Simulation summary

compound  space group  case  functional  remark  result
NiAgCu2Al6  P3m1  Mn substituting for Ni, 1 in 4  DFT-r2SCAN  -  lattice parameter a 4.155 angstrom; lattice parameter c 10.04 angstrom; mean dopant–neighbour distance over the 11 closest atoms 2.581 angstrom; relative change in volume per atom 0.330 %
PtRuBaO₆  P312  -  DFT-PBEsol  -  formation energy from the elements -1.3 eV per atom
Ir₅Mn  Cmmm  -  SevenNet-l3i5 (machine-learned potential)  -  formation energy from the elements -0.1 eV per atom
UNa₂S₃  C2/m  -  DFT-PBEsol  -  maximum atom-resolved spin moment 1.784 μB
AlAuCaSr  Amm2  (010) face, 8.7 Å slab  r2SCAN+SOC  -  work function Φ 2.9 eV
Zn₃CdSe₂Te₂  R3m  (112̄0) face, 10.5 Å slab  DFT-HSE06  -  γ_surf 0.3 J m⁻²
PtRh₃Ca₂  R3̄m  Ba-for-Ca substitution (Ba_Ca), site fraction 1/8  optB88-vdW  -  mean density of states in a window of roughly ±0.4 eV centred on E_F 0.864 states/eV per atom
CuPd₈  I4/mmm  -  EAM (force field)  -  volume per atom 14 Å³/atom
Au₂NiSc₃  P4/mmm  Cu-for-Ni substitution (Cu_Ni), site fraction 1/4  DFT-PBEsol  -  substitution energy 0.4 eV
Tl₂GeF₆ (thallium hexafluorogermanate)  Fm3̄m  O-for-F substitution (O_F), site fraction 1/24  DFT-r2SCAN  doubtful: the run may have ended in a false, metastable or unconverged electronic or spin state  calculated E_gap (HOMO-LUMO) 0.000 eV
NiSc₂Mg  P4/mmm  Zn-for-Mg substitution (Zn_Mg), site fraction 1/8  DFT-PBEsol  -  mean density of states in a window of roughly ±0.4 eV centred on E_F 0.805 states/eV per atom
MnAu6CdAg  Cm  -  DFT-r2SCAN  -  net magnetization 0.5 Bohr magnetons per atom
AlTiLaGe₂  I4̄m2  -  DFT-PBEsol  -  formation energy from the elements -0.7 eV per atom
Sn₃InCuAu  P3m1  Ga-for-Sn substitution (Ga_Sn) (site 4 of 6), site fraction 1/18  DFT-r2SCAN  -  mean density of states in a window of roughly ±0.4 eV centred on E_F 0.371 states/eV per atom
Heusler AlCo₂Nb  Fm3̄m  Sc-for-Nb substitution (Sc_Nb), site fraction 1/8  r2SCAN+rVV10  -  mean density of states in a window of roughly ±0.4 eV centred on E_F 0.315 states/eV per atom; spin polarisation in the vicinity of the Fermi level 83.50 %; total spin magnetic moment of the cell 14 μB; maximum atom-resolved spin moment 1.138 μB
GaFe₈  I4/mmm  neutral antisite Ga on the Fe sublattice (Ga_Fe) (14-fold site), 27-atom supercell  DFT-r2SCAN  doubtful: the result may have an error that comes from the set-up or the analysis  average displacement of first-nearest-neighbor atoms away from the defect site 0.011 angstrom
FeRbCs₂F₆  Fm3̄m  (110) face, 13.0 Å slab  DFT-PBEsol  -  ionization potential 5.0 eV
TiHf₃As₄  P3m1  (112̄0) face, 3.7 Å slab  SOGGA  -  work function Φ 4.6 eV
Mg2LaSi2  P4/mmm  neutral Si interstitial, 40-atom cell  DFT-r2SCAN  -  max. displacement of host atoms 0.814 angstrom
Al₃PdSr  I4mm  (100) face, 6.5 Å slab  HSEsol  doubtful  work function Φ 3.5 eV
ZnCuPt₂  R3̄m  (112̄0) face, 8.3 Å slab  DFT (LDA)  -  work function Φ 5.1 eV
Li₂IrCl₆ (lithium hexachloroiridate(IV))  R3̄  free-standing 2D crystal, 2 layers thick  DFT-r2SCAN  -  work function Φ 7.2 eV
Ga₄TeSe₃  Pmn2₁  Br-for-Te substitution (Br_Te), site fraction 1/4  DFT (LDA)  doubtful: it includes the strain energy of another functional's geometry  substitution energy -0.1 eV
PdRbCsSe₂  Imm2  (010) face, 15.2 Å slab  HSE12  -  ionization potential 4.7 eV